Simulation summary

## adsorbate-free β-Si₃N₄(0001), surface N atom (bonded to 2 Si, and to Si of the adsorbate; 0.2 Å below the adsorbate-free surface's top heavy atom) beside reacted SiHMe3 (split into C2H7Si (on N and Si) and CH3 (on Si)), adsorbed at an areal density of 0.67/nm²
r2SCAN on r2SCAN+rVV10 geometries results
remark: the surface is metastable, as it has a lower form; other products may be lower
net Bader charge of the nitrogen atom in the ground state: -2.30 e
Bader atomic charge q(N) in the core-hole final state, hole charge counted: -1.72 e